Relaxed structures from a DFT study of the reaction HCOOH* → COOH* + H* on Mo(110) precovered with 4.5 N(CH3)2 per nm²

They can include metastable forms and reference structures, such as a clean host or a free molecule. Learned potentials proposed many of the starting structures, and made any amorphous part.

A slab (C10H30Mo64N5), relaxed in rev-vdW-DF2 with the first 32 atoms held:
109
Lattice="10.9074 0 0 -3.6358 10.2836 0 0 0 25" pbc="T T F"
Mo 0 0 6
Mo 2.727 0 6
Mo 5.454 0 6
Mo 8.181 0 6
Mo -0.909 2.571 6
Mo 1.818 2.571 6
Mo 4.545 2.571 6
Mo 7.272 2.571 6
Mo -1.818 5.142 6
Mo 0.909 5.142 6
Mo 3.636 5.142 6
Mo 6.363 5.142 6
Mo -2.727 7.713 6
Mo 0 7.713 6
Mo 2.727 7.713 6
Mo 5.454 7.713 6
Mo 0.909 1.285 8.226
Mo 3.636 1.285 8.226
Mo 6.363 1.285 8.226
Mo 9.089 1.285 8.226
Mo 0 3.856 8.226
Mo 2.727 3.856 8.226
Mo 5.454 3.856 8.226
Mo 8.181 3.856 8.226
Mo -0.909 6.427 8.226
Mo 1.818 6.427 8.226
Mo 4.545 6.427 8.226
Mo 7.272 6.427 8.226
Mo -1.818 8.998 8.226
Mo 0.909 8.998 8.226
Mo 3.636 8.998 8.226
Mo 6.363 8.998 8.226
Mo 2.708 0.009 10.441
Mo -0.888 2.561 10.445
Mo 1.832 2.562 10.437
Mo 3.627 5.146 10.448
Mo 0.903 5.16 10.447
Mo 5.438 0.017 10.478
Mo 8.146 0.036 10.483
Mo 10.873 0.029 10.47
Mo 4.571 2.542 10.471
Mo 7.307 2.533 10.491
Mo 6.339 5.157 10.467
Mo 9.063 5.169 10.481
Mo -2.707 7.695 10.456
Mo 0.016 7.704 10.453
Mo 2.74 7.701 10.455
Mo 5.483 7.682 10.482
Mo 5.481 3.845 12.532
Mo 8.181 3.833 12.54
Mo -0.009 3.874 12.529
Mo 2.732 3.879 12.535
Mo -1.847 9.002 12.52
Mo 0.927 8.961 12.536
Mo 6.356 9.013 12.53
Mo 1.837 6.422 12.611
Mo 3.653 8.984 12.552
Mo 0.924 1.254 12.671
Mo 3.585 1.304 12.655
Mo -0.893 6.384 12.683
Mo 4.54 6.475 12.702
Mo 6.285 1.297 12.932
Mo 9.097 1.298 12.935
Mo 7.291 6.429 12.895
N 4.584 1.105 14.539
N -0.147 1.556 14.525
N 5.749 6.274 14.506
N -2.042 6.621 14.506
N 7.675 1.113 14.604
H -0.133 3.738 14.62
H -1.927 8.785 14.643
H 5.752 4.131 14.689
H 1.263 9.251 14.722
H 3.817 9.258 14.787
H 3.945 3.085 14.981
H 5.859 8.32 14.992
H 7.649 3.167 15.089
H 8.851 4.582 15.051
H 7.139 9.818 15.144
C 0.099 2.825 15.218
C 5.584 5.052 15.29
C -1.839 7.859 15.257
C 0.823 10.123 15.268
C 4.032 10.163 15.394
C 0.095 0.527 15.545
C 4.101 2.125 15.488
H 1.152 2.907 15.542
C -1.89 5.561 15.51
C 5.65 7.361 15.482
H -0.235 9.916 15.495
C 7.651 2.195 15.594
H 4.571 5.005 15.731
H -0.835 7.863 15.719
H 1.155 0.532 15.874
H 3.13 1.812 15.916
H -0.869 5.572 15.943
H 4.635 7.41 15.925
H 4.996 9.997 15.898
H -0.545 2.934 16.113
H 6.324 4.99 16.113
H -2.592 7.982 16.061
H 6.747 2.134 16.227
H 1.363 10.149 16.234
H 3.258 10.207 16.179
H 8.526 2.135 16.266
H 4.8 2.268 16.337
H 8.3 5.701 16.343
H 6.371 7.213 16.311
H 10.384 0.711 16.448
